DFT results

At the r2SCAN+rVV10 level, the (100) facet of tetragonal KTlGeTe5 in No. 140 shows an ionization energy of 4.98 eV.

At the r2SCAN+rVV10 level, orthorhombic Cu2SiSe2S in No. 44 shows a net magnetic moment μ of 0.00 μ_B/atom.

At the r2SCAN level, orthorhombic YMgCu10 in No. 47 shows an incompressibility of 121 GPa.

At the r2SCAN level, V3MoO6 in R3 shows a net magnetic moment μ of 0.00 μ_B/atom.